DFT results

MS0 run on BaAg2InSe4 (I-42m) finished: density of states within about 0.2 eV of the Fermi level = 0.311 states/eV per atom